Simulation summary

Zr8ON2 in C2/m by r2SCAN meta-GGA → product of resistivity and electron mean free path along the least favourable axis 27.2 ×10⁻¹⁶ Ω m²
Pu2K3SbTe6 in C2/m by r2SCAN+rVV10 → Pu-projected spin moment magnitude from a calculation with spin-orbit coupling 4.80 μB
Ti4AuN2S in P-6m2 by r2SCAN meta-GGA → bandwidth of hyperbolic dispersion 0.00 eV, interband ε_2 averaged over 800–2500 nm 44
Ag3P11 in Cm by HSE06 hybrid DFT → computed lowest direct bandgap 1.86 eV, computed electronic band gap E_g with SOC included 1.44 eV